Computed values

[r2SCAN] Li3Nb16O32 [P-1]: volume per atom = 11.3 Å3/atom
[r²SCAN+U] AgMnF6 [P-1]: shear modulus = 18 GPa, Young's modulus of elasticity = 45 GPa
[r2SCAN] Nb3Ag(001) [P4/nmm]: vacuum work function = 4.25 eV
[r²SCAN+rVV10] K12(AsO5)(AsO4)3 [P1]: enthalpy of formation = -1.83 eV atom⁻¹
[r²SCAN+rVV10] KY2ThSb2Te2 [R3m]: volumetric mass density = 6.01 g/cm3, E_hull (compound itself excluded from the hull) = 27 meV per atom, atomization energy per atom = 4.75 eV atom⁻¹, DOS(E_F) = 0.25 per eV per atom
[r2SCAN] Nb2MoBC2 [Cmcm]: volumetric mass density = 7.98 g/cm3, E_hull (compound itself excluded from the hull) = -11 meV per atom, atomization energy per atom = 7.30 eV atom⁻¹, DOS(E_F) = 0.30 per eV per atom
[r2SCAN] CaPd6Ag [P63/mmc]: net magnetic moment μ = 0.00 Bohr magnetons per atom
[r²SCAN+rVV10] Ba2SrAs2(110) [P2_1/c] (remark: perhaps lowered by a distortion): surface energy γ = 0.66 J/m²
[r2SCAN] Ti5Pt2Cu3In3Sn2 [Cm]: B_0 = 123 GPa
[r2SCAN] SrLa2Sb5Se4S8 [P1]: volumetric mass density = 4.83 g/cm3, E_hull (compound itself excluded from the hull) = 85 meV per atom, atomization energy per atom = 3.80 eV atom⁻¹, DOS(E_F) = 0.37 per eV per atom
[r²SCAN+rVV10] RbRh2Sb2 [I4/mmm]: net magnetic moment μ = 0.00 Bohr magnetons per atom
[HSE06+D3] Cs2ZnGeSe4 [I-42m]: calculated band gap E_g = 2.72 eV
[r²SCAN+rVV10] Y6Mg3O2N2Se6F2 [P-1]: enthalpy of formation = -2.57 eV atom⁻¹
[r²SCAN+rVV10] Ir2As2TeSe [P21]: volumetric mass density = 10.95 g/cm3, E_hull (compound itself excluded from the hull) = 32 meV per atom, atomization energy per atom = 4.93 eV atom⁻¹
[r2SCAN] MgHf2N3 [Pnma]: B_0 = 243 GPa
[r2SCAN] Ca2PbO4 [Pbam]: shear modulus = 59 GPa, Young's modulus of elasticity = 152 GPa